At the rev-vdW-DF2 level, CF on Ru(0001) shows a minimum bond length from adsorbed-species carbon to surface ruthenium of 2.02 angstrom and a d(C–F) in the adsorbate of 1.34 angstrom.